DFT results

Q: What does r2SCAN give for ZrTiPd (No. 129) ((001)-plane biaxial strain: +1.6%, cell clamped out of plane)?
A: The average nearest-neighbor distance is 2.815 Å, the distance from zirconium to the closest atom in its first coordination shell is 2.946 Å and the maximum distance from Zr to its first-shell neighbors is 3.362 Å.

Task: estimate the r2SCAN result for Zr5Hg (No. 123) (cell parameters taken from Zr5Zn).
Answer: average nearest-neighbor distance 3.080 Å and average Hg-site bond length (12 nearest neighbors) 3.106 Å

Q: What does r2SCAN give for Y3Ru2Pt (No. 123) (cell parameters taken from Y3Ru2Ni)?
A: The average nearest-neighbor distance is 2.913 Å and the average Pt-site bond length (14 nearest neighbors) is 3.140 Å.

Q: What does r2SCAN give for NiAu4Ag (No. 123) ([100], [001] shear strain component = +1.5%)?
A: The average nearest-neighbor distance is 2.756 Å, the distance from nickel to the closest atom in its first coordination shell is 2.626 Å and the maximum distance from Ni to its first-shell neighbors is 2.903 Å.